Computed values

## orthorhombic TaV₅Mn₆ intermetallic (space group Cmmm, No. 65)
r²SCAN with spin–orbit coupling results
m_orb(Ta) for M ∥ c: -0.048 Bohr magnetons
orbital moment μL of Ta for b-axis magnetisation: -0.050 Bohr magnetons

## monoclinic AgNa₅Ge₂S₇ (space group C2/c, No. 15)
r²SCAN results
stiffness coefficient c11: 40.7 GPa
stiffness coefficient c12: 19.3 GPa
stiffness coefficient c13: 21.7 GPa
stiffness coefficient c22: 57.7 GPa
stiffness coefficient c23: 21.9 GPa
stiffness coefficient c33: 49.1 GPa

## ScZn2Sn2 (space group Cmcm)
r²SCAN results
hyperbolic window width: 0.00 eV
avg. Im ε_inter for λ from 800 to 2500 nm: 52

## orthorhombic Zr₃Co intermetallic (space group Cmcm, No. 63)
r²SCAN results
maximum ρλ over the transport axes: 39.8 ×10⁻¹⁶ Ω m²

## hexagonal BiK₃ (space group P6₃/mmc, No. 194)
r²SCAN+rVV10 results
ratio of bulk to shear moduli (K/G): 1.78
longitudinal acoustic velocity: 2.67 km/s
transverse speed of sound: 1.52 km/s
average sound speed v_avg: 1.69 km/s
Debye temperature TD: 142 K
minimum lattice contribution to the thermal conductivity: 0.25 W/(m·K)

## monoclinic Ca₄AcO₁₀B₃ (space group Cm, No. 8)
r²SCAN results
effective mass of holes at an angle of 13° to [101]: 1.6 m_e
effective hole mass parallel to b: 1.8 m_e
m* of holes at 27° from the c-axis: 4.9 m_e

## rhombohedral ordered In₀.₇₅Al₀.₂₅ (space group R-3m, No. 166)
r²SCAN results
hyperbolic window width: 0.00 eV
avg. Im ε_inter for λ from 800 to 2500 nm: 85

## L21 CrCo₂Ge
r²SCAN results
site-projected magnetic moment of Co: 0.98 Bohr magnetons
site-projected magnetic moment of Cr: 2.16 Bohr magnetons
site-projected magnetic moment of Ge: -0.04 Bohr magnetons

## hexagonal terbium nickel arsenide Tb₂Ni₁₂As₇ (space group P-6, No. 174)
r²SCAN results
NN Ni–As separation: 2.24 angstrom
NN Tb–As separation: 2.96 angstrom

## orthorhombic manganese uranium telluride MnUTe₃ (space group Cmcm, No. 63)
HSE results
computed band-gap energy: 0.29 eV

## orthorhombic MoAl₂ intermetallic (space group Cmcm, No. 63)
r²SCAN results
real part of the dielectric function at 633 nm: 16
absorptive part ε2 of the complex permittivity for 633 nm light: 14

## V2O3F (space group Imma)
r²SCAN+U results
DOS effective mass md* of the conduction band: 0.89 m_e
NC (300 K): 2.1e+19 cm⁻³
energy of the next same-spin conduction band above the lowest conduction band: 0.30 eV
separation between the spin-up and spin-down conduction band minima: 1.23 eV
hole effective mass: 2.7 m_e
density-of-states mass md* for holes: 2.7 m_e